Computed values

Task: estimate the detailed balance with unit sticking on rev-vdW-DF2 result for SiH3F on Mo(111) (remark: this method missed its lab check on binding energies; some starts fell apart, so it may be short-lived).
Answer: log10 k_des(200 °C) in s⁻¹ 0.2, log10 k_des(300 °C) in s⁻¹ 3.0 and log10 k_des(400 °C) in s⁻¹ 4.9

Task: estimate the detailed balance with unit sticking on optB88-vdW//rev-vdW-DF2 result for NO on Ru(0001) (remark: the same calculation in rev-vdW-DF2 missed its lab check on binding energies).
Answer: log10 k_des(200 °C) in s⁻¹ -12.5, log10 k_des(300 °C) in s⁻¹ -7.5 and log10 k_des(400 °C) in s⁻¹ -3.9

Task: estimate the detailed balance with unit sticking on r²SCAN+rVV10//rev-vdW-DF2 result for MoI4 adsorbed on Mo/Si-terminated tetragonal MoSi2(110) (remark: the same calculation in rev-vdW-DF2 missed its lab check on binding energies).
Answer: log10 k_des(200 °C) in s⁻¹ -45.3, log10 k_des(300 °C) in s⁻¹ -34.1 and log10 k_des(400 °C) in s⁻¹ -26.3